MgO in Fm-3m, Pt on Mg's site, charge +1, spin 1/2, about D4h symmetry, nucleus: Mg with 6 O at 2.02 to 2.11 Å, 4.28 Å from the atom with the most spin, mean of 2 alike by PBEsol on HSE06 geometries => ²⁵Mg quadrupolar coupling constant C$_{Q}$ -3.86 MHz, atomic spin population (Voronoi partitioning) 0.013 electrons